Simulation summary

Ni₂IrSr₂ (Immm) by BEEF-vdW → ΔHf -0.18 eV per atom
In₃Pd₂Cu (P3̄m1) by r2SCAN+rVV10 → ΔHf -0.37 eV per atom
CoMo₃ (Pm3̄n) by r2SCAN+rVV10 → ΔHf 0.10 eV per atom
PdNi₂Ge (P4/mmm) by r²SCAN → ΔHf -0.22 eV per atom
Ga₂InP₂Sb (Cm) by HSE (remark: doubtful: it includes the strain energy of another functional's geometry) → ΔHf -0.34 eV per atom
ordered In₀.₇₅Ga₀.₂₅Sb₀.₂₅P₀.₂₅As₀.₅ (Cm) by LAK (remark: doubtful: it includes the strain energy of another functional's geometry) → ΔHf -0.35 eV per atom
AuAgSe₂ (C2/m) by r2SCAN+SOC → ΔHf -0.14 eV per atom
GaAgIrTi (F4̄3m) by WC → ΔHf -0.38 eV per atom